Computed values

* LaTe (P63/mmc): rSCAN average Fermi velocity 3.898 10⁵ m/s
* Al1 B1 P2 (P-4m2, tetragonal), -2% uniaxial strain along [100]: DFT-PBEsol compression modulus 121 GPa
* Ag2 Al1 Cu1 (P3m1, trigonal): revPBE density of states N(E) averaged over approximately EF ± 0.2 eV 0.271 states/eV per atom, average Fermi velocity 8.846 10⁵ m/s
* C1 Nb1 Ti1 (P3m1, trigonal): DFT-PBE formation energy per atom -0.59 eV per atom